1. Y3CF5 in P-62m, at 6 GPa: r2SCAN (remark: doubtful) electron effective mass m* 0.44 m_e